{"formula": "Mg4Pd5Sb4", "sg": "P-43m", "xc": "r2SCAN+rVV10", "crystal density [g cm⁻³]": 7.33, "energy relative to competing phases [meV/atom]": 13, "cohesive energy per atom [eV per atom]": 3.76, "N(EF) [per eV per atom]": 0.36}
{"formula": "LuNbGe", "sg": "P4/nmm", "xc": "r2SCAN+rVV10", "crystal density [g cm⁻³]": 9.45, "energy relative to competing phases [meV/atom]": -42, "cohesive energy per atom [eV per atom]": 5.88, "N(EF) [per eV per atom]": 0.37}
{"formula": "Ta4Al3", "sg": "P6/mmm", "xc": "r²SCAN", "crystal density [g cm⁻³]": 11.56, "energy relative to competing phases [meV/atom]": 60, "cohesive energy per atom [eV per atom]": 6.31, "N(EF) [per eV per atom]": 0.68}
{"formula": "KMgAsO4", "sg": "R-3", "xc": "r²SCAN", "crystal density [g cm⁻³]": 3.22, "energy relative to competing phases [meV/atom]": -50, "cohesive energy per atom [eV per atom]": 4.55}
{"formula": "HfFeSi", "sg": "Pnma", "xc": "r²SCAN", "crystal density [g cm⁻³]": 9.77, "energy relative to competing phases [meV/atom]": -61, "cohesive energy per atom [eV per atom]": 5.95, "N(EF) [per eV per atom]": 0.20}
{"formula": "Tl2HgSnSe4", "sg": "I-42m", "xc": "r²SCAN", "crystal density [g cm⁻³]": 7.48, "energy relative to competing phases [meV/atom]": -8, "cohesive energy per atom [eV per atom]": 2.69, "expt.": "density = 7.7871 g/cm³ (tetragonal, X-ray density)"}
{"formula": "CaAg2Zn9", "sg": "I4_1/amd", "xc": "r²SCAN", "crystal density [g cm⁻³]": 7.15, "energy relative to competing phases [meV/atom]": 30, "cohesive energy per atom [eV per atom]": 1.92, "N(EF) [per eV per atom]": 0.30}
{"formula": "GaSi64", "sg": "P-43m", "xc": "r²SCAN", "crystal density [g cm⁻³]": 2.38, "energy relative to competing phases [meV/atom]": 48, "cohesive energy per atom [eV per atom]": 4.59, "N(EF) [per eV per atom]": 0.11}
{"formula": "Ge2Sb2Se5", "sg": "P-3m1", "xc": "r2SCAN+rVV10", "crystal density [g cm⁻³]": 5.80, "energy relative to competing phases [meV/atom]": 41, "cohesive energy per atom [eV per atom]": 3.24}
{"formula": "spinel magnesium orthogermanate", "xc": "r2SCAN+U+rVV10", "crystal density [g cm⁻³]": 4.41, "expt.": "density = 4.389 g/cm³ (spinel, single crystal, 298 K)"}
{"formula": "Sc4InN3", "sg": "P63/mmc", "xc": "HSE06", "crystal density [g cm⁻³]": 4.96, "energy relative to competing phases [meV/atom]": -4}
{"formula": "CuGaTeS", "sg": "I2_12_12_1", "xc": "r²SCAN", "crystal density [g cm⁻³]": 5.35, "energy relative to competing phases [meV/atom]": 66, "cohesive energy per atom [eV per atom]": 3.45}
{"formula": "ZnGa9As9S", "sg": "R3m", "xc": "r2SCAN+rVV10", "crystal density [g cm⁻³]": 5.23, "energy relative to competing phases [meV/atom]": 13, "cohesive energy per atom [eV per atom]": 3.46}
{"formula": "Sc15In16VS48", "sg": "P1", "xc": "HSE06+D3", "crystal density [g cm⁻³]": 3.84, "energy relative to competing phases [meV/atom]": 54}
{"formula": "tau-Co20Al3B6", "xc": "PBEsol", "crystal density [g cm⁻³]": 7.99, "energy relative to competing phases [meV/atom]": 2, "N(EF) [per eV per atom]": 0.94}
{"formula": "NiGa7Al24N32", "sg": "Cm", "xc": "r²SCAN", "crystal density [g cm⁻³]": 4.01, "energy relative to competing phases [meV/atom]": 31, "cohesive energy per atom [eV per atom]": 5.46}
{"formula": "Mg2Ag5Sn", "sg": "Pbam", "xc": "r²SCAN", "crystal density [g cm⁻³]": 7.97, "energy relative to competing phases [meV/atom]": 25, "cohesive energy per atom [eV per atom]": 2.73, "N(EF) [per eV per atom]": 0.28}
{"formula": "ZrAgIn", "sg": "P-6m2", "xc": "r²SCAN", "crystal density [g cm⁻³]": 8.42, "energy relative to competing phases [meV/atom]": 42, "cohesive energy per atom [eV per atom]": 3.90, "N(EF) [per eV per atom]": 0.29}
{"formula": "Pb2AsTe4", "sg": "C2/m", "xc": "r2SCAN+rVV10", "crystal density [g cm⁻³]": 7.30, "energy relative to competing phases [meV/atom]": 154, "cohesive energy per atom [eV per atom]": 2.88, "N(EF) [per eV per atom]": 0.53}
{"formula": "La3Sn4", "sg": "Cmcm", "xc": "r²SCAN", "crystal density [g cm⁻³]": 6.73, "energy relative to competing phases [meV/atom]": -1, "cohesive energy per atom [eV per atom]": 4.39, "N(EF) [per eV per atom]": 0.40}
{"formula": "Fe13Ag3", "sg": "P4/mmm", "xc": "r²SCAN", "crystal density [g cm⁻³]": 8.42, "energy relative to competing phases [meV/atom]": 255, "cohesive energy per atom [eV per atom]": 4.07, "N(EF) [per eV per atom]": 0.86}
{"formula": "Fe3CoGa", "sg": "R-3m", "xc": "r2SCAN+rVV10", "crystal density [g cm⁻³]": 8.42, "energy relative to competing phases [meV/atom]": 57, "cohesive energy per atom [eV per atom]": 4.68, "N(EF) [per eV per atom]": 0.65}
{"formula": "Hf2MoSi2", "sg": "P4/mbm", "xc": "r²SCAN", "crystal density [g cm⁻³]": 10.19, "energy relative to competing phases [meV/atom]": -25, "cohesive energy per atom [eV per atom]": 6.35, "N(EF) [per eV per atom]": 0.27}
{"formula": "Cs8In2O7", "sg": "P2_1/c", "xc": "r²SCAN", "crystal density [g cm⁻³]": 5.19, "energy relative to competing phases [meV/atom]": -2, "cohesive energy per atom [eV per atom]": 3.24}
{"formula": "CdZn4Te4S", "sg": "I-4", "xc": "r2SCAN+rVV10", "crystal density [g cm⁻³]": 5.60, "energy relative to competing phases [meV/atom]": 34, "cohesive energy per atom [eV per atom]": 2.70}
{"formula": "Pb2Zr3S8", "sg": "C2/m", "xc": "r²SCAN", "crystal density [g cm⁻³]": 4.71, "energy relative to competing phases [meV/atom]": 24, "cohesive energy per atom [eV per atom]": 5.00}
{"formula": "MnSn2I6", "sg": "C2/m", "xc": "optB88-vdW", "crystal density [g cm⁻³]": 5.42, "energy relative to competing phases [meV/atom]": 19}
{"formula": "wurtzite ZnSe", "sg": "P63mc", "xc": "r2SCAN+rVV10", "crystal density [g cm⁻³]": 5.34, "energy relative to competing phases [meV/atom]": -490, "cohesive energy per atom [eV per atom]": 3.02, "expt.": "density = 5.26 g/cm³ (wurtzite, 300 K); ZnSe (zincblende, F-43m): cohesive energy = 2.7 eV per atom"}
{"formula": "ZnBeSi2N4", "sg": "I-4", "xc": "r²SCAN", "crystal density [g cm⁻³]": 4.17, "energy relative to competing phases [meV/atom]": 51, "cohesive energy per atom [eV per atom]": 5.34}
{"formula": "Ba3In2Sn2", "sg": "Immm", "xc": "r²SCAN", "crystal density [g cm⁻³]": 5.42, "energy relative to competing phases [meV/atom]": 18, "cohesive energy per atom [eV per atom]": 3.24, "N(EF) [per eV per atom]": 0.35}
{"formula": "CaSn2O3", "sg": "Pnma", "xc": "r2SCAN+rVV10", "crystal density [g cm⁻³]": 5.03, "energy relative to competing phases [meV/atom]": 114, "cohesive energy per atom [eV per atom]": 4.98}
{"formula": "SrPd7Se16O40", "sg": "P-1", "xc": "HSE06+D3", "crystal density [g cm⁻³]": 4.84}